Simulation summary

r2SCAN+rVV10 predicts that the reaction Hf* + 4 F* + Hhfac(g) → Hf vacancy + HfF3(hfac)(g) + HF(g) at a top Hf atom (originally bonded to 6 F) on amorphous HfF₄ model (periodic surface cell, 1.39 nm² in area) (remark: this method missed its lab check on which materials etch; one site of one small amorphous model) has a ΔE_overall per atom removed of 2.86 eV. r2SCAN+rVV10 predicts that the band of the torsion of OH bonded to Si (one mode per cell) at the reacting site after the step O-H* + HfCl4 → O-HfCl3* + HCl on α-cristobalite SiO2(101) with 4.9 single silanols per nm² (1.6 nm² cell) (remark: not checked against measurements; the product may have lower forms) has an IR band intensity per simulation cell (electric field along the surface normal) of 3.5 km/mol. optB88-vdW//rev-vdW-DF2 predicts that MoO₂Cl₂(ads) on H-precovered Mo(110) with an H areal density of 5.3 × 10^14 cm⁻² (slab area 1.12 × 10⁻¹⁴ cm² per cell) (remark: the same calculation in rev-vdW-DF2 missed its lab check on clean surfaces; it may split as it lands) has a chemisorption or physisorption energy (negative if bound) of -4.89 eV and an adsorption energy difference from the bare surface (positive if weaker) of 0.05 eV. HSE06 on r2SCAN geometries predicts that 1/2[110](001) slip in aluminum nitride [F4̄3m] (interplanar spacing 1.09 Å at the slip plane) (remark: not checked against measurements) has a γ_us (normal and lateral relaxation) of 5163 mJ/m². r2SCAN ΔSCF gives an O atom (bonded to 3 Ti at 1.88 to 2.05 Å; bonded to the added Ti; 1.8 Å into the monoclinic ZrO2(010) from the electrode's outer plane) at Ti on Zr's site (3.0 Å into the monoclinic ZrO2(010) from the electrode's outer plane) in a stack of monoclinic ZrO2(010) between TiN(001) electrodes with 5.5 more O per nm² (remark: atoms' shifts narrowly missed their lab check; one small model of the interface; the oxide's binding energies are probably too high) a Fermi-level-referenced O 1s binding energy (calibrated with one measured line) of 529.91 eV. PBEsol gives interstitial fluorine (Fᵢ) diffusion in fcc platinum (path: the lowest for long-range travel) (remark: this method missed its lab check) a migration volume ΔV_m = ∂E_m/∂P of 0.3 Å^3, a biaxial strain sensitivity of the activation energy for migration, (111) plane, tension positive, signed minimum over orientations of -98 meV/%, a strain derivative of the migration barrier for biaxial strain in the (111) plane (tensile positive), maximum over orientations of 89 meV/%, a lower limit over orientations of the slope of hopping barrier versus tensile strain, uniaxial loading along [100] of -9 meV/% and a maximum strain derivative of the migration barrier over orientations, uniaxial stress along [100] (tensile strain positive) of 14 meV/%. optB88-vdW//rev-vdW-DF2 gives I atom transfer from adsorbed AlClI₃ to the Al-terminated Al₃Ta(110) surface, leaving AlClI₂* (remark: the same calculation in rev-vdW-DF2 missed its lab check; a bond is so stretched that an adsorbate may be little more than its pieces) a forward barrier E_a,fwd, referenced to the adsorbed reactant of 0.02 eV. r2SCAN gives an O atom (neighbours Ga at 1.88 Å (which has 4 O), In at 2.12 Å (5 O), In at 2.18 Å (5 O); 2.89 Å from the defect) at an O vacancy (charge +2; the missing O was bonded to 3 In; nearest metals In at 2.3 Å, In at 2.4 Å, In at 3.0 Å, Ga at 3.5 Å and In at 3.6 Å) in InGaZnO₄ in a low-density amorphous state at 5.53 g/cm³ (remark: such values missed their lab check; a learned potential made the glass; includes a lasting rearrangement of the glass; the sign means little, as η is near 1) a nuclear quadrupole coupling constant C_Q of ¹⁷O of 4.21 MHz and a quadrupolar asymmetry parameter η_Q of 0.98. optB88-vdW//r2SCAN+rVV10 gives the reaction [C4H7O]* + Hf(MeCp)2Me(OMe) → Me* + [C4H7O]Hf(MeCp)2(OMe)* (Hf(MeCp)2Me(OMe) = methoxo(methyl)bis(methylcyclopentadienyl)hafnium) at a full inhibitor layer of butanal (bound by butanal → C4H7O* + ½ H2; 3.8 per nm²) on bare ruthenium(0001) (1.57 nm² of surface per supercell) (remark: not checked against measurements; an unconfirmed saddle) a transition-state energy relative to the separated reactants of 0.55 eV and an energy barrier with respect to the adsorbed state of 1.57 eV. CCSD(T)//ωB97X-D3(BJ) predicts that the gas-phase EI fragmentation pathway SiH(SH) + e⁻ → Si(SH) + H⁺ + 2e⁻ (remark: not checked against measurements) has a thermochemical threshold at 0 K of 16.78 eV. rev-vdW-DF2 predicts that the reaction SiClOCH(CH2N(CH3)2)(CH3)* → dmap* + SiCl* on Ni-terminated δ-Ni2Si(100) (axes b < a < c) (dmap: 1-dimethylamino-2-propoxide) (remark: this method missed its lab check; the barrier may be far too high, as the path may not begin at the reactant's lowest pose) has a forward barrier E_a,fwd, referenced to the adsorbed reactant of 1.08 eV. CCSD(T)//ωB97X-D3(BJ) predicts that the gas-phase ion-pair formation e⁻ + SiMe2I → SiMe2⁺ + I⁻ + e⁻ (remark: not checked against measurements) has a thermochemical threshold at 0 K of 7.15 eV. r2SCAN+rVV10//rev-vdW-DF2 gives atomic Cu adsorbed on Al-terminated θ-CuAl2(001) precovered with 10.9 Al per nm² (slab area 1.46 × 10⁻¹⁴ cm² per cell) (remark: the same calculation in rev-vdW-DF2 missed its lab check on clean surfaces; the surface itself rearranges) an adsorption energy difference from the bare surface (positive if weaker) of -0.96 eV. HSE06-D3//r2SCAN+rVV10 gives O₃ at the H-terminated 4H-SiC(0001) surface, one H atom per topmost Si (coverage 1.02 per nm², reacted: split into OH (with H from the surface, on Si) and O2H (with H from the surface, on Si), 1 O-O bond opened) (remark: not checked against measurements; other products may be lower) a reactive adsorption energy from the gas (negative if exothermic) of -7.74 eV. r2SCAN+rVV10 predicts that an unsupported (011) nanosheet comprising 8 cationic layers of orthorhombic Pca21-Hf₀.₅Zr₀.₅O₂ (in-plane cell relaxed, areas from the as-cut cell, no adsorbates, polar axis along [001], Hf and Zr on alternating planes, faces identified by the as-cut polarization) (remark: not checked against measurements; the film left that phase as it relaxed, and what it became depends on the search) has a mean Bader charge of the cations in cation layer 7 from the face the polarization points toward of 2.63 e and a mean Bader charge of the cations in cation layer 8 from the face the polarization points toward of 2.62 e. r2SCAN gives O vacancy in amorphous In–Zn–O with a cation ratio In:Zn of 2:1 (sample #6 (168 atoms), Fermi level at the CBM, relative to ½O₂) (remark: a learned potential made the glass; not checked against measurements; the neutral vacancy may ionise in a larger cell) a formation energy at the most stable site in charge state 0 of 2.45 eV. TASK gives a Si₂Ge-back-bonded Ge dangling bond near the interface of SiO₂ with strain-free Si₀.₂₅Ge₀.₇₅(001) (1.4 Å from interface 1 on the Si₀.₂₅Ge₀.₇₅ side) (remark: one site in one model; the same calculation in HSE06 failed its lab check on Si and SiC) an ε(0/-1) − E_VBM, Si₀.₂₅Ge₀.₇₅ of 0.41 eV. HISS gives hydrogen interstitial near the interface between monoclinic HfO₂(001) and amorphous SiO₂ (6.3 Å into the amorphous SiO2 from interface 1, bonded to 1 O at charge +1, bonded to 1 Si at charge -1, Fermi level at the VBM of monoclinic HfO2, against H2 molecules) (remark: one site in one model; not checked against measurements) a formation energy, charge state +1 of -2.88 eV and a formation energy, charge state 0 of 2.30 eV. r2SCAN predicts that W at the coincidence boundary between Mo (110) and Ti (0001) (1 solute per 1.05 nm², 15:14 surface unit cell match, twist angle 0.4°, Ti strain 1.4% and -0.6%) (remark: not checked against measurements; an idealized interface, with no sites tried inside the Ti; the partner has distorted; a lower, rearranged form isn't counted) has a solute segregation energy to the lowest-energy site from a substitutional site in bulk Mo (negative if bound) of -0.49 eV. one-shot HSE06 on r2SCAN+rVV10 orbitals and geometries gives a free-standing (001) film of 6 cation layers cut from polar orthorhombic (Pca21) ZrO2 (polar axis c, at -3% biaxial strain, bare, faces named by its polarization as cut) (remark: not checked against measurements; the film left that phase as it relaxed, and what it became depends on the search) a (E_slab − N·E_bulk)/(2A), with E_bulk at the same strain as the slab of 1.202 J/m² and an energy with respect to strain-free monoclinic bulk (P21/c) of 461.2 meV per cation. DD-RSH-CAM predicts that yttrium-site zirconium in rhombohedral yttrium oxyfluoride [R3̄m] (remark: less sure for a partly filled d or f shell; the carriers may be the host's own; a charge may not be stable; the host's gap may be too wide; this method missed its lab check) has an E(0/-) - E_VBM of 7.32 eV and an E_CBM - E(0/-) of 1.20 eV. r2SCAN gives Bi-doped 3C-SiC (F-43m) with 3.7% of the C sites substituted (1.8×10²¹ cm⁻³) (periodically doped with neutral impurities, r2SCAN cell parameters from before doping, excluding SOC) (remark: not checked against measurements) an E_F relative to the CB edge (undoped host, equal number of excess electrons, jellium countercharge) of 0.712 eV. r2SCAN gives Al,Ti-codoped t-HfO₂ (P42/nmc) with 12.5% Al and 6.25% Ti on the cation sublattice and 3.12% of O sites vacant for charge compensation (zero stress, one Hf₂₆Al₄Ti₂O₆₂ special quasirandom structure (SQS)) (remark: not checked against measurements; the tetragonal cell is distorted, and is tetragonal only on average) a computed band-gap energy (counting any defect levels) of 3.44 eV. r2SCAN gives an In atom (bonded to 5 O; 3.85 Å from the defect) at an O vacancy (charge 0; the missing O was bonded to 3 In and 1 Zn; nearest metals Zn at 1.7 Å, In at 2.1 Å, In at 2.1 Å, In at 2.6 Å and In at 3.5 Å) in a-In–Ga–Zn–O with cation ratio In:Ga:Zn = 2:1:1 (remark: not checked against measurements; a learned potential made the glass; with the core hole its sign may differ) an initial-state chemical shift of the In 1s binding energy from its mean in the defect-free film of 0.04 eV and an initial-state In 1s core-level binding energy shift relative to the same atom in the defect-free structure of -0.03 eV.